Calculated properties

| crystal | space group | functional | Ti 3d partial density of states at the Fermi level per eV per Ti atom | Ta 5d partial density of states at the Fermi level per eV per Ta atom | Nb 4d partial density of states at the Fermi level per eV per Nb atom |
|---|---|---|---|---|---|
| TiTa6Nb | Amm2 | r²SCAN | 1.60 | 1.10 | 1.14 |